| formula | symmetry | system | theory | remark | result |
|---|---|---|---|---|---|
| Al4SnO8 | No. 12 | - | SevenNet-l3i5 (machine-learned potential) | - | shear modulus (Hill average) 81.73 GPa; Young's modulus (Hill average) 209.1 GPa; highest zone-centre vibration of the computed cell 826.1 cm⁻¹; Poisson's ratio (Hill average) 0.279; longitudinal speed of sound in a polycrystal 8.009 km/s; transverse speed of sound in a polycrystal 4.434 km/s |
| CdPbAs2 | No. 122 | - | PET-OMat-S+D3(BJ) (machine-learned potential) | - | elastic constant C44 20.20 GPa; Poisson's ratio (Hill average) 0.371; longitudinal speed of sound in a polycrystal 3.135 km/s; transverse speed of sound in a polycrystal 1.418 km/s; elastic Debye temperature 153.4 K |
| CdZn4S3Te2 | No. 160 | (11-20) in-plane biaxial strain of +1.5% | PET-OMAD-S (machine-learned potential) | without LO-TO splitting | top optical phonon 316 cm-1 |
| YAgAs | P-6m2 | - | PET-OMat-S (machine-learned potential) | - | elastic constant C44 37.09 GPa; Poisson's ratio (Hill average) 0.343; longitudinal speed of sound in a polycrystal 4.074 km/s; transverse speed of sound in a polycrystal 1.991 km/s; elastic Debye temperature 238.6 K |
| Ba3CaBe2N4 | No. 38 | - | PET-OMAD-S (machine-learned potential) | doubtful: the cell and its end members may not have kept one structure | energy of mixing from Ba2BeN2 and Ca2BeN2 in the I4/mmm structure 68.57 meV/atom |
| VCuAl2 | No. 123 | - | PBEsol | without LO-TO splitting | top optical phonon 391 cm-1 |
| RuNi | R-3m | - | optB86b-vdW | - | density of states within about 0.2 eV of the Fermi level 1.355 states/eV per atom; mean Fermi velocity 3.635 10⁵ m/s |
| Hf2OS | P63/mmc | - | PBEsol | - | lowest optical phonon at the zone centre (negative if imaginary) 63.82 cm⁻¹ |